Calculated properties

When Be substituting for Si at the C core of the Lomer edge dislocation in SiC (space group F-43m) (Burgers vector 1/2⟨110⟩, line along ⟨110⟩, glide plane (001), core structure: 5/7 ring, one defect per 12.3 Å of line) is calculated with DFT (r2SCAN) (remark: not checked against measurements; the crystal between the cell's cores is strongly sheared), the 0/-2 charge-state transition energy at the dislocation core, referenced to the bulk valence band edge is 0.94 eV, the Fermi level above the bulk VBM at which the defect in the bulk changes between charge states 0 and -1 is 0.18 eV and the Fermi level above the bulk VBM at which the defect in the bulk changes between charge states -1 and -2 is 0.92 eV.
We ran r2SCAN+rVV10 on zinc blende AlN with Sr on 8.33% of the cation sites and Ge on 8.33% of the cation sites (stress-free, one quasi-random Al40Sr4Ge4N48 cell) and found that its ECN(N) is 3.7 and its mean bond distance of N to its bonded neighbours is 1.901 Å.
When a Ga atom (bonded to 4 O; 2.40 Å from the defect) at interstitial H (charge +1; as a hydroxyl; nearest metals Ga at 2.2 Å, Ga at 2.4 Å, Ga at 2.5 Å, In at 2.9 Å and Ga at 3.3 Å) in amorphous In-Ga mixed oxide with a molar In-to-Ga ratio of 1:2 is calculated with HSE06 on r2SCAN geometries (remark: such values missed their lab check; a learned potential made the glass), the NQCC C_Q for Ga-71 is 27.9 MHz.
We ran PBE0-D3(BJ) on r2SCAN+rVV10 geometries on the reaction P-O + H2S → P-SH + H-O of one molecule with one P-O bond in borophosphosilicate glass (BPSG) with 3 B and 2 P atoms per 14 Si atoms (Si28B6P4O75 cell) (one selected 1.57 Å bond with a low TS and a low product, the attacked P bonded to 4 O, the leaving O bonded to 1 P and 1 Si at 151° to the bond) (remark: the glass is a bond-switching model) and found that its calculated HOMO–LUMO gap at Γ of the initial molecule-free cell is 7.81 eV, its calculated Γ-point electronic gap of the cell in the initial state (molecule in place, not yet reacted) is 5.95 eV and its calculated band gap Eg of the simulation cell (Γ point, product) is 7.18 eV.
We ran G0W0@ωB97X-D3(BJ)//ωB97X-D3(BJ) on gaseous InMe(OH2) (name: aqua(methyl)indium) (remark: not checked against measurements) and found that its electron binding energy of occupied level 8, numbered downward from the highest with degenerate levels taken together is 20.9 eV, its electron binding energy of occupied level 9, numbered downward from the highest with degenerate levels taken together is 23.3 eV, its electron binding energy of occupied level 10, numbered downward from the highest with degenerate levels taken together is 23.4 eV and its electron binding energy of occupied level 11, numbered downward from the highest with degenerate levels taken together is 33.1 eV.
When Rh(Me-amd)(CO)2* → Rh(CH3NC(CH3)NCH2)(CO)2* + H* over Rh(111) at 11.4 preadsorbed Al per nm² (1.57 nm² cell, Me-amd: N,N'-dimethylacetamidinate) is calculated with rev-vdW-DF2 (remark: this method missed its lab check on clean surfaces' barriers; the surface itself rearranges; the layer rearranges into a higher form than its reference, and a lower one may exist; an adsorbed state may be short-lived; it may split as it lands; the layer has a lower arrangement that the search missed; the search may have missed a lower arrangement of the layer), the Ea from the adsorbed reactant is 0.90 eV.
We ran ωB97X-D3(BJ) on the reactant complex of the gas-phase ligand exchange TiHCpCl2 + AlH3 → TiH2CpCl + AlH2Cl (multiplicity: singlet) and found that its Al–Cl distance (bond formed in the reaction) is 4.06 Å and its bond order (Mayer) of the Al–Cl bond formed on going from reactants to products is 0.00.
We ran r2SCAN+rVV10//rev-vdW-DF2 on SiH3Cl adsorbed on Si-terminated tetragonal MoSi2(112) precovered with 3.6 (Cp) per nm² (surface cell area 1.65 nm²) (remark: the same calculation in rev-vdW-DF2 missed its lab check on clean surfaces; the search may have missed a lower arrangement of the layer; the clean surface's cell may differ in width) and found that its ΔE_ads relative to the clean surface (positive = weaker adsorption) is 0.03 eV.
We ran TASK on r2SCAN geometries on ZnSe (F-43m) with Sb on 3.12% of the Se sites (6.9×10²⁰ cm⁻³) (periodic array of neutral dopants, at the undoped r2SCAN lattice, site symmetry -43m, no spin-orbit coupling) (remark: not checked against measurements; another form is close in energy, and other methods may prefer it; its carriers are neither clearly free nor bound; the valence band edge is ill-defined) and found that its calculated ε̄_p(min) − EV of the in-gap Sb p level, minority spin is 0.37 eV, its calculated bottom of the minority-spin antimony p level in the gap above the valence band edge is 0.20 eV, its calculated upper edge of the minority-spin Sb p in-gap level relative to the VBM is 0.51 eV, its occupation of the Sb p level in the gap, minority spin is 68 % and its minority-spin Sb p gap-level weight on Sb is 39 %.
We ran r2SCAN+rVV10 on a polar Pca2_1 Hf0.5Zr0.5O2(001) slab between the (110) faces of two tungsten electrodes shorted together (8 cation layers thick, ordered cation sublattice, bcc W matched to the film's in-plane cell, single-domain model with abrupt interfaces, polarization taken relative to cubic fluorite, polarization pointing upward, one added H between cation layers 4 and 5 from the bottom, 1 H per 79 Å², neutral supercell, layer indices from the interface at the tail of P) (remark: not checked against measurements) and found that its out-of-plane component of the cation–anion relative polar displacement for cation layer 2 is 0.26 Å, its out-of-plane component of the cation–anion relative polar displacement for cation layer 3 is 0.27 Å, its out-of-plane component of the cation–anion relative polar displacement for cation layer 4 is 0.29 Å, its out-of-plane component of the cation–anion relative polar displacement for cation layer 5 is 0.35 Å, its out-of-plane component of the cation–anion relative polar displacement for cation layer 6 is 0.35 Å and its out-of-plane component of the cation–anion relative polar displacement for cation layer 7 is 0.35 Å.
We ran r2SCAN+rVV10 on a surface O atom (bonded to Ir, and to Ti of the adsorbate; 0.7 Å above the adsorbate-free surface's top heavy atom) beside intact adsorbed Ti(OMe)4 on Ir(111), with a quarter layer of O in fcc hollows (2×2) (coverage 0.98 per nm²) (remark: a bond of the surface opens) and found that its O–Ir bond length is 2.00 Å and its O(surface)-Ti(adsorbate) bond distance is 1.76 Å.
When cleavage on the (001) plane of BaTiO3 (space group P4mm) (tetragonal perovskite structure, cut between atomic planes 1.97 Å apart, with O outermost on one side and Ba on the other) is calculated with PBEsol on rescaled r2SCAN geometries (remark: not checked against measurements; may be of another magnetic state; in r2SCAN the structure is unstable, or nearly so, even before it's strained), the critical stress σc for rigid cleavage, estimated at the r²SCAN peak-stress opening is 13.3 GPa.
When interstitial O near the interface of SiO2 on GaN(1-100) (0.7 Å into the amorphous SiO2 from interface 1, bonded to 2 Ga + 1 Si at charge +2, bonded to 1 Ga + 1 Si at charge -2) is calculated with hybrid DFT (HSE06) (remark: one site in one model), the M_tot (spin) for charge state 0 is 0.00 Bohr magnetons, the shortest bond length of the O atom, to N, charge state 0 is 1.457 Å and the intrinsic atomic orbital charge, O atom, q = 0 is -0.56 e.
When a Mn-on-Al substitution in sapphire (Al2O3) (charge -1, spin 5/2, about C3 symmetry, nucleus: O with 3 Al at 1.80 to 1.92 Å and 1 Mn at 1.99 Å, 1.99 Å from the atom with the most spin, mean of 3 alike) is calculated with r2SCAN on HSE06 geometries (remark: in a test radical the isotropic part was over 25% off the all-electron value), the ¹⁷O isotropic hyperfine coupling constant is -8.04 MHz and the ¹⁷O dipolar hyperfine coupling T (A∥ = a_iso + 2T) is -1.33 MHz.
We ran DFT (r2SCAN) on an O atom (bonded to 3 Ga; to 4 Ga without the defect; 1.80 Å from the defect) at an O vacancy (charge +2; the missing O was bonded to 4 Ga; nearest metals Ga at 2.0 Å, Ga at 2.1 Å, Ga at 2.5 Å, Ga at 2.7 Å and Ga at 3.1 Å) in amorphous Ga2O3 (remark: not checked against measurements; a learned potential made the glass; without the cell's charged background, about 0.2 eV higher per unit of positive charge; with the core hole its sign may differ) and found that its initial-state O 1s binding energy relative to the average for oxygen in the defect-free film is -0.21 eV and its initial-state chemical shift of the O 1s XPS binding energy from the same atom's defect-free value is 0.20 eV.
When an S atom (bonded to 4 W of the surface) of reacted SOCl2 (split into S (on W), O (on W) and 2 × Cl (on W)) on clean W(110) (surface coverage 0.88 nm⁻²) is calculated with RPBE ΔSCF on r2SCAN+rVV10 geometries (remark: its lab check passed, but had no case like this; other products may be lower), the S 2p3/2 binding energy (referenced to the Fermi level, calibrated to one measured line) is 162.01 eV.
When Cl in an interstitial position in hexagonal GaN (direction-averaged, defect charge +1, carrier-phonon scattering not included) is calculated with PBEsol (partly with r2SCAN force constants) + T-matrix and Boltzmann transport (remark: the same calculation in r2SCAN missed its lab check on dopants that give free carriers; the defect's scattering is probably a little low), the threshold defect concentration (10% decrease in lattice thermal conductivity κ_lat, 300 K) is 2.3e+18 per cm³ and the threshold defect concentration (50% decrease in lattice thermal conductivity κ_lat, 300 K) is 3.6e+19 per cm³.
When thermal ALD of Mo2N on Mo/N-terminated β-Mo2N(001) from MoOCl4, then NH3 (doses: 10 Pa for 2 s then 100 Pa for 10 s, with 5 s purges) is calculated with a mean-field microkinetic model on rev-vdW-DF2 (worse than guessing on published processes) (remark: this model missed its lab check; the model lacks some of a nitride's states, so a lack of growth may be false; saturation is unsure, as dense layers rebuild the surface; no growth of Mo2N; that may be false, as this functional puts deposition too far uphill), the net Mo deposition per ALD cycle at 200 °C is 0.00 atoms/nm², the net N deposition per ALD cycle at 200 °C is 0.00 atoms/nm², the net Mo deposition per ALD cycle at 300 °C is 0.00 atoms/nm², the net N deposition per ALD cycle at 300 °C is 0.00 atoms/nm², the net Mo deposition per ALD cycle at 400 °C is -0.044 atoms/nm² and the net N deposition per ALD cycle at 400 °C is -0.022 atoms/nm².
When the gas-phase abstraction Nb((CH3)3CN)(N(CH3)2)3 + CH3 → Nb(CH3C(CH2)(CH3)N)(N(CH3)2)3 + CH4 is calculated with r2SCAN-D4//ωB97X-D3(BJ) (remark: the same calculation in ωB97M-V missed its lab check on activation energies), the activation enthalpy at 298 K relative to the separated reactants on the doublet surface is 39.0 kJ mol⁻¹.
We ran DFT (r2SCAN) on a Ga atom (bonded to 5 O; 3.63 Å from the defect) at an O vacancy with one H 2.1 Å away (charge -1; as H on metal; the missing O was bonded to 1 In, 1 Ga and 1 Zn; the metals nearest to the vacant site are Zn at 1.5 Å, Ga at 1.6 Å, In at 2.4 Å, Ga at 3.1 Å and Zn at 3.3 Å) in amorphous 1:3:2 indium-gallium-zinc oxide (remark: such values missed their lab check; a learned potential made the glass; the structure isn't a minimum in HSE06; metals trap two of the electrons, and in HSE06 such forms are almost never as stable as charge +1) and found that its NQCC C_Q for Ga-71 is -23.3 MHz and its asymmetry ηQ of the quadrupole coupling tensor is 0.60.
We ran RPBE//rev-vdW-DF2 on the reaction TaCp2(NH)* → TaCp2* + NH* on N-terminated ε-TaN(10-11) (remark: this method puts whole depositions too far uphill) and found that its reaction energy at infinite separation of the adsorbed species is -0.59 eV.
When single Ca atom on S-deficient freestanding monolayer 1T-TiS2, one S atom removed from the top surface (adsorbed from above) is calculated with r2SCAN+rVV10 (remark: the spin state depends on the k-mesh), the atomic moment of calcium by Hirshfeld analysis is 0.06 Bohr magnetons and the N↑ − N↓ is 3.73 Bohr magnetons.
We ran DFT (r2SCAN) on interstitial S in ZrN (space group Fm-3m) (most stable site, S takes a site of N and pushes that atom out, S next to 6 Zr, host N displaced off the lattice sites) and found that its shortest sulfur-zirconium distance is 2.46 Å and its off-centre distance of sulfur from the closest ideal nitrogen site (vacated) is 0.02 Å.
We ran ωB97M-V/SMD//B3LYP-D4 on Ge–Ge oxidation by H2SO5(aq) in the GeH(OH)2-GeH3 cluster model of Ge (3 additional explicit water molecules, 1 M preassociated etchant, stepwise oxidation) (remark: this method missed its lab check; probably too high, as this functional overestimates saddles with a long O-O bond) and found that its electronic energy of the third transition state relative to the separated reactants (2 Ge-O bonds form, Ge-Ge breaks and O-O breaks) is 37.4 kJ/mol.